CoCu (C2/m) by MEAM (force field) => K$_{0}$ 172 GPa